* Σ7(21$\bar{3}$0) ruthenium bicrystal with two B impurity atoms at the interface: PBE work of separation 5.10 J/m², segregation energy -1.92 eV per solute, embrittling potency -0.201 eV per solute, segregation energy of the least bound solute -1.82 eV
* Ti3Al (L12) at Al richness 0: VASP (PBEsol) share of {100} facets 45.2 %, spread of the work function 397 meV, mean surface stress 1.53 N/m
* B2 ZrRu: r2SCAN net magnetic moment 0.0 μB/atom
* Ge-doped GaAs (1×10¹⁴ cm⁻³) under +0.3% strain: effective-mass theory with HSE06 parameters and dopant level (remark: the next with an even envelope) splitting to the next level 13.0 meV